Computed values

- rhombohedral Ca-Ni-Pd compound CaNi2Pd [R-3m]: r2SCAN+SOC anisotropy constant K -0.61 MJ/m³, anisotropy energy E_ani -0.12 meV per magnetic atom
- ScRuIrSi2 [I-4m2], 193Ir Mössbauer spectrum: r²SCAN quadrupole splitting (QS) at the Ir site 2.20 mm/s, principal EFG component Vzz at the Ir site 14.3 ×10²¹ V/m², Ir quadrupolar asymmetry parameter ηQ 0.00
- rhombohedral Sr6CdZr(BO3)6 [R-3]: r²SCAN electron polaron mass 3.5 m_e
- orthorhombic yttrium scandium oxide (Y3ScO6) [Cmc21], point defect Zr_Y, 8b site (0.2, 0.39, 0.05): DD-RSH-CAM Ec − ε(-1/0) 0.65 eV
- Ti4Mn3Ga [P4/mmm]: r²SCAN energy span of the magnon dispersion 580 meV, spin wave stiffness parameter Dsw 1240 meV Å², exchange stiffness coefficient 6.9 pJ/m
- orthorhombic Ag3VSe2S2 [Cmm2]: HSE06+SOC (remark: The electrons are so heavy that they may hop rather than move in bands, which the calculation assumes) ratio of a-axis electrical conductivity to relaxation time at 900 K without doping 0.0011 ×10¹⁸ per Ω m s, σb/τ (undoped, 900 K) 0.0012 ×10¹⁸ per Ω m s, σcc/τ at zero doping and T = 900 K 0.0010 ×10¹⁸ per Ω m s
- triclinic KOsONBr5 [P-1], 189Os Mössbauer parameters: r2SCAN+rVV10 Os quadrupole interaction eQV_zz -22.18 mm/s, principal EFG component Vzz at the Os site -31.1 ×10²¹ V/m², Os quadrupolar asymmetry parameter ηQ 0.02
- Ce3Au3Bi4 [I-43d], at 600 K: r2SCAN+rVV10 lattice contribution to the thermal conductivity 0.76 W/m·K, lattice contribution to the thermal conductivity with 100 nm grains 0.58 W/m·K, phonon thermal diffusivity 0.50 mm²/s
- tetragonal Y-Fe-Al compound YFe2Al9 [I41/amd]: r²SCAN average Fe Bader charge -4.52 e, average Al Bader charge 0.83 e
- orthorhombic barium indium gallium oxide (Ba2InGaO5) [Imma], point defect Mg_Ga, growth conditions giving the lowest defect formation energy: r2SCAN with HSE06 band edges formation energy at the VBM for charge state 0 0.98 eV
- InSbO4 [P21/c], W on Sb's site, in the growth that favours it most: r2SCAN with HSE06 band edges (remark: further charges may be stable) formation energy at the VBM for charge state +1 -2.50 eV, formation energy at the VBM for charge state 0 0.22 eV
- Ti5Te [Cmmm]: r2SCAN+SOC anisotropy constant K 0.013 MJ/m³, anisotropy energy E_ani 0.0090 meV per magnetic atom
- orthorhombic iron phosphide (FeP4) [C2221]: HSE06+SOC Seebeck coefficient S of the undoped material at 900 K -166 uV/K
- CuGaTe2 [P3m1]: HSE06+SOC thermopower S (undoped, a direction, 300 K) -39 uV/K, thermopower S (undoped, a direction, 600 K) -29 uV/K, thermopower S (undoped, a direction, 900 K) -48 uV/K, intrinsic Scc(300 K) 6 uV/K, intrinsic Scc(600 K) -35 uV/K, intrinsic Scc(900 K) -75 uV/K
- orthorhombic Y$_{2}$Se$_{3}$ [Fddd], Mn replacing Y, at (0.12, 0.12, 0.04), Wyckoff 16g, synthesis conditions most conducive to this defect: r2SCAN+rVV10 with HSE06 band edges formation energy with the Fermi level at midgap 0.72 eV
- tetragonal barium iridium tin silicide (Ba2Ir2SnSi) [P4mm]: r2SCAN+rVV10 ωp 2.10 eV, root-mean-square Fermi velocity 3.30 ×10⁵ m/s, ρ·λ 38.8 ×10⁻¹⁶ Ω m², minimum plasma energy ħω_p 1.17 eV, maximum Drude plasma frequency 2.44 eV, figure of merit ρλ along the optimal transport axis 30.1 ×10⁻¹⁶ Ω m²